First-principles data

Rh<sub>5</sub>Co<sub>7</sub> in P3m1 | PBEsol | density of states within about 0.4 eV of the Fermi energy 1.218 states/eV per atom | spin polarization around the Fermi energy -10.47 % | highest spin magnetic moment among all atomic sites 1.892 μ_B
Cu2SiS3 in Fdd2, (010) surface, 16.5 Å film | PBEsol | surface formation energy 0.5 J/m^2
MoWMnAl in F-43m | HSE06 | net magnetization 1.0 μB/atom
In<sub>4</sub>GaAl<sub>2</sub>N<sub>7</sub> in Cm, neutral In monovacancy (site 4 of 4), 28-atom supercell, elemental reference states | MS-PBEl (remark: doubtful: it includes the strain energy of another functional's geometry) | formation energy E<sub>f</sub> 5.1 eV
Sc<sub>5</sub>Sn<sub>2</sub>Sb in I4/mcm, neutral Sb-on-Sn antisite, 32-atom supercell, elemental reference states | PBEsol | formation energy E<sub>f</sub> -0.5 eV
Ga<sub>5</sub>PAs<sub>3</sub>Sb in R3m, (11-20) face, 8.1 Å thick layer | r2SCAN | surface formation energy 0.6 J/m^2
Fe6CoPd5 in Immm, (001) surface, 16.8 Å film | r2SCAN | E<sub>vac</sub> − E<sub>F</sub> 4.5 eV
ordered Zr<sub>0.6</sub>Ti<sub>0.4</sub>N in Immm, (010) face, 6.7 Å thick layer | HSE06 (remark: doubtful: it includes the strain energy of another functional's geometry) | surface formation energy 1.4 J/m^2
Ti<sub>3</sub>AuAl<sub>2</sub> in P4/mmm | r2SCAN | cell length a 2.842 Å | cell length c 12.04 Å | ρ 6.735 g/cm³ | ⟨d<sub>NN</sub>⟩ 2.818 Å | shortest interatomic distance 2.806 Å
ordered InTe<sub>0.5</sub>Se<sub>0.5</sub> in Cm | r²SCAN+D4 | volume 31 Å^3/atom
V9Ir in C2/m, (110) surface, 7.9 Å film | HSEsol+SOC | density of states within about 0.2 eV of the Fermi energy 0.732 states/eV per atom
Ir<sub>5</sub>Co<sub>4</sub> in I4/mmm, (100) face, 7.8 Å thick layer | SOGGA (remark: not the ground state) | density of states within about 0.2 eV of the Fermi energy 1.491 states/eV per atom | spin polarization around the Fermi energy -5.29 % | highest spin magnetic moment among all atomic sites 1.860 μ_B